Calculated properties

r²SCAN predicts that Mn on Ti's site in anatase TiO2 in I41/amd has a net atomic charge of Mn from Bader analysis, defect charge state +3 of 2.13 e, a net atomic charge of Mn from Bader analysis, defect charge state 0 of 2.05 e and a net atomic charge of Mn from Bader analysis, defect charge state -1 of 1.90 e.

r²SCAN predicts that interstitial Mn in wurtzite ZnO in P63mc has a net atomic charge of Mn from Bader analysis, defect charge state +4 of 1.87 e, a net atomic charge of Mn from Bader analysis, defect charge state +3 of 1.68 e and a net atomic charge of Mn from Bader analysis, defect charge state +2 of 1.39 e.

r²SCAN predicts that Mn incorporated on the C sublattice in 4H-SiC in P6$_3$mc (2a site, CN = 4 (Si), d$_{avg}$ = 1.89 Å) has a net atomic charge of Mn from Bader analysis, defect charge state +2 of 0.18 e, a net atomic charge of Mn from Bader analysis, defect charge state +1 of -0.56 e, a net atomic charge of Mn from Bader analysis, defect charge state 0 of -0.79 e and a net atomic charge of Mn from Bader analysis, defect charge state -1 of -1.05 e.

r²SCAN gives Mn on Ge's site in GeSi3 in P-4m2 (an ordered alloy) (remark: may be far off, from a poor partition) a net atomic charge of Mn from Bader analysis, defect charge state +1 of 0.39 e, a net atomic charge of Mn from Bader analysis, defect charge state 0 of 0.44 e and a net atomic charge of Mn from Bader analysis, defect charge state -1 of 0.49 e.

r²SCAN gives Mn incorporated on the Sn sublattice in rutile SnO$_2$ in P4$_2$/mnm a net atomic charge of Mn from Bader analysis, defect charge state 0 of 2.06 e.